Simulation summary

compound & space group & system & method & remark & result \\
\hline
(221)[1-10] symmetric tilt grain boundary in C11b WSi2 & - & - & r2SCAN meta-GGA & - & shortest Si-Si distance 2.34 Å; shortest Si-W distance 2.41 Å; shortest W-W distance 2.96 Å \\
cubic silicon & Fd-3m, #227 & uniaxial tension along [100] superimposed on a constant hydrostatic pressure of 4 GPa, other stress components relaxed, stress and strain relative to the hydrostatic state & r2SCAN meta-GGA & - & shortest Si-Si distance (among the unstrained crystal's neighbours, at the highest stress) 2.46 Å; longest Si-Si distance (among the unstrained crystal's neighbours, at the highest stress) 2.46 Å \\
MoSi2 & I4/mmm & C11b structure, in tension along [100], other stresses relaxed & r2SCAN meta-GGA & past the first instability in r2SCAN & shortest Si-Si distance (among the unstrained crystal's neighbours, at the highest stress) 2.5 Å; longest Si-Si distance (among the unstrained crystal's neighbours, at the highest stress) 2.77 Å; shortest Mo-Si distance (among the unstrained crystal's neighbours, at the highest stress) 2.59 Å; longest Mo-Si distance (among the unstrained crystal's neighbours, at the highest stress) 2.72 Å \\
(132) twin boundary in C54 TiSi2 & - & with a the shortest axis and c the longest & r2SCAN meta-GGA & - & shortest Si-Si distance 2.44 Å; shortest Si-Ti distance 2.47 Å; shortest Ti-Ti distance 3.09 Å \\
D8m pentavanadium trisilicide & - & - & rev-vdW-DF2 & - & shortest Si-Si distance 2.354 Å; shortest Si-V distance 2.474 Å; shortest V-V distance 2.354 Å \\
cubic cobalt disilicide & Fm-3m, #225 & fluorite lattice, [100] tensile loading under constant 4 GPa hydrostatic confinement, all other strains free to relax, stress and strain as increments from the hydrostatic preload & r2SCAN meta-GGA & run without spin, though a magnetic state lies lower at the highest stress; past the first instability in r2SCAN & shortest Si-Si distance (among the unstrained crystal's neighbours, at the highest stress) 2.36 Å; longest Si-Si distance (among the unstrained crystal's neighbours, at the highest stress) 4.16 Å; shortest Co-Si distance (among the unstrained crystal's neighbours, at the highest stress) 2.67 Å; longest Co-Si distance (among the unstrained crystal's neighbours, at the highest stress) 2.67 Å \\